MgCdSSe (P3m1), -2.4% biaxial strain parallel to (101̄0) by GGA-PBE → average volume per atom 25.7 Å³/atom
ordered In₀.₅Sc₀.₅N (P4̄m2), -0.5% biaxial strain parallel to (001) by r2SCAN meta-GGA → calculated lowest direct band-gap energy E_dir 2.313 eV
ordered Ge₀.₅Si₀.₅C (R3m) by r2SCAN meta-GGA → calculated lowest direct band-gap energy E_dir 1.533 eV
AuCr2GaO4 (C2/m), -2% biaxial strain in the (001) plane by GGA-PBEsol (remark: not the ground state) → lattice constant a 12.38 Å, lattice parameter b 2.869 Å, c-axis length 5.103 Å, theoretical density 8.023 g/cm3, mean nearest-neighbour (NN) spacing 1.978 Å, shortest O–neighbor distance in the first coordination shell 1.939 Å
Cr₄ZnGeC₂ (P6̄m2) by TPSS (remark: doubtful: it includes the strain energy of another functional's geometry) → formation energy from the elements -0.06 eV/atom
Cs₄Au₆S₅ (P31m), +4.5% biaxial strain parallel to (0001) by r2SCAN meta-GGA → calculated lowest direct band-gap energy E_dir 2.559 eV
SiC (R3̄m) by PET-OMat-S (machine-learned potential) → C44 136.3 GPa
ScAlO₃ (R3c) by r2SCAN meta-GGA → formation energy from the elements -3.54 eV/atom
InGa₃N₂As₂ (Pm) by MS2 → density of states within about 0.2 eV of the Fermi energy 0.105 states/eV per atom
KCr₃O₈ (C2/m) by GGA-PBE → calculated VBM–CBM gap 0.54 eV
Pb₆S₃Se₂Te (P2/m), -3% [100] uniaxial strain, lateral dimensions fixed by PET-OMat-S (machine-learned potential) → E_strain 6.662 meV/atom, tension-positive uniaxial stress -2.465 GPa
AlPS₄ (P4̄2c) by PBE+D3(BJ) → lattice constant a 5.682 Å, c-axis length 8.664 Å, theoretical density 2.211 g/cm3, mean nearest-neighbour (NN) spacing 2.099 Å, smallest separation between any aluminum atom and another atom 2.261 Å
YGdO3 (P3m1) by r2SCAN meta-GGA (remark: doubtful: it includes the strain energy of another functional's geometry) → formation energy from the elements -3.81 eV/atom
CuBiH₄ (Cmmm) by PBE+D3(BJ) → density of states within about 0.2 eV of the Fermi energy 0.219 states/eV per atom
GeSiCSn (P3m1), uniaxial strain ε = +3.6% along [0001] by GGA-PBEsol → average volume per atom 18.8 Å³/atom
FePt₃Ni₂ (Pmmm), +1% biaxial strain parallel to (001) by GGA-PBE → lattice constant a 2.745 Å, lattice parameter b 3.714 Å, c-axis length 16.22 Å, theoretical density 15.23 g/cm3, mean nearest-neighbour (NN) spacing 2.661 Å, shortest Ni–neighbor distance in the first coordination shell 2.658 Å